Computed values

Crystal  Symmetry  System  measured  Method  Remark  Net magnetic moment [μB per atom]
cubic Mo<sub>4</sub>InSe<sub>8</sub>  F-43m  under uniaxial strain of +3% in the [110] direction  -  PBEsol  doubtful: the cells may differ in a second way, such as a distortion that only some of them made, so their differences needn't come from the stated change  0.07
hexagonal diiron silicide (Fe<sub>2</sub>Si)  P6<sub>3</sub>/mmc  -  -  LDA  -  1.11
triclinic SrFe<sub>2</sub>P<sub>4</sub>O<sub>14</sub>  P-1  moments aligned ferromagnetically  -  PBE+U  -  0.48
trigonal CdMn<sub>3</sub>Se<sub>4</sub>  P-3m1  external pressure of 1.5 GPa  -  MS2  -  0.62
hexagonal cobalt monoaluminide (CoAl)  P6<sub>3</sub>/mmc  -  -  PBEsol  -  0.28
monoclinic Ba<sub>3</sub>MgVO<sub>6</sub>  C2/c  -  -  r2SCAN  -  0.00
monoclinic CuFeI<sub>4</sub>  Cm  -1.5% (001) biaxial strain  -  rev-vdW-DF2  -  0.61
orthorhombic V<sub>2</sub>TaNbO<sub>8</sub>  Imm2  moments aligned ferromagnetically  -  PBEsol  -  0.33
TaNbMo2Co8  P3m1  -  -  r2SCAN  doubtful  1.21
tetragonal IrMn  P4/mmm  under uniaxial strain of +1.5% in the [110] direction  -  LDA  doubtful  0.37
GdPt4In  F-43m  +1.5% biaxial strain in the (001) plane  -  WC  -  1.16
Fe3Ge  Pm-3m  -  saturation moment per atom 1.65 μB (cubic L1_2 (ε1), 0 K)  PBEsol  -  1.56